DFT results

CsRbC2N2 in Pmm2, #25
functional: N12
remark: doubtful: the cell and its end members may not have kept one structure
energy of mixing from RbCN and CsCN in the Pmmn structure: 8.852 meV/atom